DFT results

1. perovskite-type Mn4C: TPSS (remark: doubtful) net magnetization 0.01 Bohr magnetons per atom
2. MnI2 (C2/m): hybrid DFT (HSE06) net magnetization 0.00 Bohr magnetons per atom
3. NiVSbO6 (Cc), constrained to the NiVBiO6 lattice: r2SCAN+rVV10 net magnetization 0.22 Bohr magnetons per atom
4. FeCo3S8 (R-3), -1% biaxial strain parallel to (0001): DFT-PBE net magnetization 0.24 Bohr magnetons per atom
5. HfVS4 (P-3m1), -1% biaxial strain parallel to (0001): DFT-PBE net magnetization 0.17 Bohr magnetons per atom
6. TiVO4 (P2_1/c): DFT (LDA) net magnetization 0.16 Bohr magnetons per atom
7. ZnCdCuO3 (P4mm): r2SCAN+rVV10 net magnetization 0.02 Bohr magnetons per atom
8. MnFeNiO4 (Imma): DFT (r2SCAN) net magnetization 0.14 Bohr magnetons per atom
9. Tl2NiFeF7 (Imma): DFT (r2SCAN) net magnetization 0.27 Bohr magnetons per atom
10. La4Ni3O10 (I4/mmm): DFT (r2SCAN) net magnetization 0.23 Bohr magnetons per atom
11. TbNi4Si (Cmmm), +1% biaxial strain parallel to (001): DFT-PBE net magnetization 1.01 Bohr magnetons per atom
12. Fe2HgZn4 (P2/m): DFT-PBE net magnetization 0.00 Bohr magnetons per atom